First-principles data

Compound, Symmetry, Case, Theory, Result, measured
luzonite Ga3AlAs4, P-43m, start: r²SCAN, G₀W₀@r²SCAN, "G0W0-corrected r2SCAN minimum direct band gap 1.82 eV; Eg,dir − Eg (G0W0 on r2SCAN) 0.00 eV", "Ga0.75Al0.25As (alloy, F-43m): band gap = 1.81 eV (film, 300 K, direct, reflectivity)"
Hf2 N3 Sc2, No. 12, -, r²SCAN+rVV10, B0 194 GPa, -
C3 Ti5 V1, No. 12, -, r²SCAN, ρ 4.67 g/cm^3; energy relative to competing phases 67 meV/atom; cohesive energy (E_coh) 6.35 eV/atom; N(EF) 0.56 per eV per atom, -
Mo7 Se16 W1, No. 8, -, r²SCAN+rVV10, B0 50 GPa, -
Mg3TiO2(BO3)2, Pmc21, -, HSE06, computed electronic band gap 4.15 eV, -
Pt1 Ti6 Zn1, No. 200, (100) facet, RPBE, RPBE ΔE_ads(*N) -2.64 eV, -
Ag1 As7 In32 P24, No. 35, (100) facet, r²SCAN+rVV10, specific surface energy 0.78 J/m², -
Cu2 Mo3 Se4, No. 2, (1-10) facet, r²SCAN, specific surface energy 0.33 J/m², -